DFT results

| crystal | space group | theory | remark | calculated E$_{g}$ [eV] |
|---|---|---|---|---|
| trigonal sodium calcium plutonium bromide NaCaPuBr$_{6}$ | P$\bar{3}$1c | hybrid DFT (HSE06) | - | 3.46 |
| monoclinic VW$_{4}$Al intermetallic | C2/m | DFT (r2SCAN) | - | 0.00 |
| tetragonal Ag$_{5}$(BF$_{4}$)F$_{4}$ | I$\bar{4}$ | hybrid DFT (HSE06) | - | 2.52 |
| K3AcPu2O9 | P3m1 | DFT (r2SCAN) | - | 0.97 |
| orthorhombic cesium vanadium sulfide CsV$_{2}$S$_{3}$ | Cmcm | hybrid DFT (HSE06) | - | 0.61 |
| monoclinic Na$_{3}$NpGe$_{2}$Se$_{6}$ | C2/m | hybrid DFT (HSE06) | - | 0.00 |
| tetragonal Ba$_{2}$ScO$_{3}$Br | P4/nmm | hybrid DFT (HSE06) | - | 5.00 |
| trigonal cesium neodymium terbium sulfide Cs$_{2}$NdTbS$_{4}$ | P$\bar{3}$m1 | r2SCAN+rVV10 | 4f levels left out | 2.45 |
| SrLaCu2AmO6 | I4mm | hybrid DFT (HSE06) | - | 2.28 |
| monoclinic C$_{4}$H$_{4}$Cl$_{6}$Ga$_{2}$N$_{2}$ | P2$_{1}$/c | hybrid DFT (HSE06) | - | 4.05 |
| triclinic C$_{15}$H$_{22}$O$_{3}$ | P1 | hybrid DFT (HSE06) | - | 4.88 |
| monoclinic potassium praseodymium neodymium sulfide K$_{3}$PrNd$_{2}$S$_{6}$ | C2/m | hybrid DFT (HSE06) | 4f levels left out | 3.12 |
| orthorhombic K$_{2}$PbCl$_{4}$ (potassium tetrachloroplumbate(II)) | Pbam | hybrid DFT (HSE06) | - | 4.25 |
| tetragonal Ba$_{2}$LaCr$_{2}$TaO$_{8}$ | P4/mmm | r2SCAN+U | - | 0.34 |
| orthorhombic Sc$_{4}$P$_{3}$Se | Cmmm | DFT (r2SCAN) | - | 0.00 |
| MgHgBr2 | R-3m | r2SCAN+rVV10 | - | 2.42 |